Compound, System, Method, Remark, Result
diamond (carbon), "point defect I_C, defect charge +1, concentration 1e20 cm⁻³, carrier-phonon scattering not included", r2SCAN + T-matrix and Boltzmann transport, this method missed its lab check on dopants that give free carriers, phononic thermal conductivity kph at 200 K 493 W/(m·K); phononic thermal conductivity kph at 400 K 329 W/(m·K); phononic thermal conductivity kph at 600 K 311 W/(m·K)
the gas-phase reaction Ir(acac)(cod) → Ir(cod) + acac, "acac: acetylacetonate, cod: 1,5-cyclooctadiene", r2SCAN+rVV10//PBE0-D3(BJ), not checked against measurements, ΔH_298K of reaction 492.8 kJ mol⁻¹